Simulation summary

Compound	Space group	Method	Remark	ΔE<sub>mix</sub> vs. P-3m1 LiLuTe<sub>2</sub> and P-3m1 AgLuTe<sub>2</sub> [meV per atom]
LiAg<sub>3</sub>Lu<sub>4</sub>Te<sub>8</sub>	No. 164	DFT-LDA	doubtful: it includes the strain energy of another functional's geometry	-8.970